Calculated properties

Calculations on Ga4GeLa2Pd3 (P-4m2) with r2SCAN yield a Fermi-level density of states of 0.56 per eV per atom.
With r2SCAN, we obtain for LaNi2SbP (P4/nmm) a Fermi-level density of states of 0.39 per eV per atom.
With r2SCAN, we obtain for Ca3Ge3Ni2 (Cmcm) a Fermi-level density of states of 0.65 per eV per atom.
With r2SCAN, we obtain for In4IrSr (Cmcm) a Fermi-level density of states of 0.43 per eV per atom.
With r2SCAN, we obtain for Ga3MgPd4Sr2 (P-4m2) a Fermi-level density of states of 0.49 per eV per atom.
Calculations on AlPd8 (I4/mmm) with r2SCAN yield a Fermi-level density of states of 1.16 per eV per atom.
Calculations on B4MgOs3 (Cmcm) with r2SCAN yield a Fermi-level density of states of 0.29 per eV per atom.
With r2SCAN, we obtain for HfRh2Si2 (I4/mmm) a Fermi-level density of states of 0.34 per eV per atom.